First-principles data

crystal  space group  case  method  result
B4HfIr3  P-3, trigonal  neutral Ir vacancy defect, supercell of 48 atoms  v2-sregTM  density of states within about 0.4 eV of the Fermi level 0.240 states/eV per atom
TaIrSi  Pnma  Bi substituting for Ir, 1 in 8  r²SCAN+SOC  density of states within about 0.4 eV of the Fermi level 0.400 states/eV per atom
(11-20)-oriented ordered PbSe0.4Te0.6 surface  R-3m, rhombohedral  t_film = 8.9 Å  HISS  electron affinity 3.61 eV
FeInPd6  P4/mmm, tetragonal  Mn substitutional on Fe, 1-in-4 replacement  r²SCAN+rVV10  density of states within about 0.4 eV of the Fermi level 0.673 states/eV per atom; spin polarisation near the Fermi level -13.09 %; net spin moment of the cell 18.43 μB; largest spin moment on one atom 4.204 μB